DFT results

Zr2TiGa (P4/mmm) | DFT-r2SCAN | electrons per atom (filled shells, Ga 4p) 2.6 | band centre from the Fermi level (filled shells, Ga 4p) -2.23 eV
Pt14AuIn (Amm2) | DFT-r2SCAN | electrons per atom (filled shells, Pt 5d) 9.0 | band centre from the Fermi level (filled shells, Pt 5d) -3.23 eV | electrons per atom (filled shells, Au 5d) 9.6 | band centre from the Fermi level (filled shells, Au 5d) -4.70 eV | electrons per atom (filled shells, In 5s) 1.1 | band centre from the Fermi level (filled shells, In 5s) -7.26 eV
BaPt3GaSi (Cmcm) | DFT-r2SCAN | electrons per atom (filled shells, Ga 4p) 2.3 | band centre from the Fermi level (filled shells, Ga 4p) -3.42 eV | electrons per atom (filled shells, Si 3p) 2.8 | band centre from the Fermi level (filled shells, Si 3p) -4.45 eV
C12H12MnN10O2 (P21/c) | r²SCAN+rVV10 | electrons per atom (filled shells, Mn 3d) 5.2 | band centre from the valence band top (filled shells, Mn 3d) -1.97 eV | electrons per atom (filled shells, C 2p) 2.5 | band centre from the valence band top (filled shells, C 2p) -6.24 eV | electrons per atom (filled shells, O 2p) 5.1 | band centre from the valence band top (filled shells, O 2p) -5.62 eV